orthorhombic WSO₆ [Cmmm] / DFT-PBEsol / volume 11.9 Å³ per atom
rhombohedral ZrV₃O₆ [R-3] / DFT-HSE06 (remark: doubtful: the run may have ended in a false, metastable or unconverged electronic or spin state) / volume 11.9 Å³ per atom
trigonal GeAs₄S₇ [P-3m1] / r2SCAN+rVV10 / volume 20.1 Å³ per atom
Zr3In2Ga [P4/mmm] / DFT-HSE06 / volume 20.7 Å³ per atom